First-principles data

(11$\bar{2}$0)-oriented rhombohedral GaCu$_2$Ba surface (R$\bar{3}$m), 4.3 Å film
functional: r2SCAN+D3(BJ)
remark: doubtful: it includes the strain energy of another functional's geometry
surface energy per unit area: 0.99 J/m2

(100)-oriented rutile rhodium dioxide surface, 6.7 Å film
functional: SevenNet-l3i5 (machine-learned potential)
surface energy per unit area: 1.48 J/m2